Simulation summary

Sr₃MnO₄ (Pmn2₁); r²SCAN; net magnetic moment μ: 0.00 μ_B/atom
MoSiO₅ (P4/n); r²SCAN+rVV10; net magnetic moment μ: 0.00 μ_B/atom
TmSc₃O₆ (R3); r²SCAN (remark: 4f moments left out); net magnetic moment μ: 0.00 μ_B/atom
SrMg₂O₃ (Cmc2₁); r²SCAN; net magnetic moment μ: 0.00 μ_B/atom
KLaNiN₂ (Cmce); r²SCAN; net magnetic moment μ: 0.00 μ_B/atom
LiTmTa5 (P4mm); r²SCAN (remark: 4f moments left out; the magnetic order is undecided); net magnetic moment μ: 0.06 μ_B/atom
HgSe₂S₄ (C2); r²SCAN; net magnetic moment μ: 0.00 μ_B/atom
Sc₃Ge (P6₃/mmc); r²SCAN; net magnetic moment μ: 0.59 μ_B/atom
Fe₃IrO₆ (R-3); r²SCAN; net magnetic moment μ: 0.00 μ_B/atom
ordered inverse spinel dizinc titanate; r²SCAN; net magnetic moment μ: 0.00 μ_B/atom
LiMgGaAlPbBi (Pm); r²SCAN; net magnetic moment μ: 0.00 μ_B/atom
CrAuAl₂ (R3m); r²SCAN; net magnetic moment μ: 0.01 μ_B/atom